Simulation summary

[BLYP] BaAl2P2 (P63/mmc), (11-20) surface, 4.0 Å film: conduction band minimum below the vacuum level = 1.41 eV
[LDA] B2NP (R3m), (11-20) surface, 8.6 Å film: conduction band minimum below the vacuum level = 4.89 eV
[PBE] beta-Sn3N4 (P63/m), (0001) surface, 6.9 Å film: conduction band minimum below the vacuum level = 5.08 eV
[r2SCAN] molybdenum disulfide (MoS2), sheet: conduction band minimum below the vacuum level = 4.43 eV
[PBEsol] Zr2N2O (Pnma), (001) slab, 12.6 Å thick: conduction band minimum below the vacuum level = 3.84 eV
[PBE] Pt3S3Te2Se, sheet (remark: doubtful): conduction band minimum below the vacuum level = 3.88 eV
[r2SCAN] ordered In0.5Ga0.5P (P3m1), (11-20) slab, 8.0 Å thick: conduction band minimum below the vacuum level = 3.68 eV
[HSE06] tungsten diselenide (WSe2), neutral W antisite on the Se site (WSe) in a sheet, 36-atom host supercell (remark: doubtful): conduction band minimum below the vacuum level = 4.12 eV
[PBE+rVV10L] ordered TiS1.5Se0.5 (Cm), sheet, 1L nanosheet: conduction band minimum below the vacuum level = 5.87 eV
[LDA] InGaAlN3 (P3m1), (11-20) slab, 6.6 Å thick: conduction band minimum below the vacuum level = 4.70 eV
[SCAN] Ga2AlPAs2 (Cm), (010) slab, 5.9 Å thick: conduction band minimum below the vacuum level = 4.91 eV
[PBEsol] ordered Mg0.5Zn0.5O (P3m1), (11-20) slab, 6.5 Å thick: conduction band minimum below the vacuum level = 3.61 eV
[r2SCAN] monoclinic KO3Cl, (010) slab, 11.2 Å thick: conduction band minimum below the vacuum level = 1.27 eV
[LDA] 1T-SnSSe, sheet, layer count 2 (remark: doubtful): conduction band minimum below the vacuum level = 5.26 eV
[HSEsol] ordered Hg0.5Zn0.5Se0.5Te0.5 (R3m), (11-20) slab, 8.6 Å thick: conduction band minimum below the vacuum level = 4.24 eV
[SCAN] KInTe2 (I4/mcm), (101) slab, 11.3 Å thick: conduction band minimum below the vacuum level = 3.50 eV